| Compound | Symmetry | System | Theory | Remark | Energy of substitution [eV] |
|---|---|---|---|---|---|
| Cr3Hf2Si | P63/mmc, no. 194 | Zr_{Hf} center, substitution level 1/12 | SevenNet-0 (machine-learned potential) | - | 0.19 |
| CdHg2SSe2 | Cm, no. 8 | As_{S} center, substitution level 1/6 | PET-OMat-S (machine-learned potential) | - | 1.29 |
| AsC2SnTa4 | P-6m2, no. 187 | Hf_{Ta} center (site 1 of 2), substitution level 1/16 | rev-vdW-DF2 | doubtful: it includes the strain energy of another functional's geometry | -0.93 |
| AsGa2In2P3 | Cm, no. 8 | Pb_{In} center (next to 4 P), substitution level 1/8 | r2SCAN+rVV10 | - | 1.74 |
| Ga3InPSb3 | R3m, no. 160 | Sn_{Ga} center, substitution level 1/12 | TM | doubtful: it includes the strain energy of another functional's geometry | 0.80 |
| BaWO4 | C2/c | Co substituting for W, 1 in 4 | r²SCAN | - | 8.80 |
| AlInPSb | Pmc21, no. 26 | Ge_{Sb} center, substitution level 1/8 | HSE06 | doubtful | 0.92 |
| B3Si | Imma, no. 74 | Bi_{Si} center (site 1 of 2), substitution level 1/16 | LDA | doubtful: it includes the strain energy of another functional's geometry | 2.74 |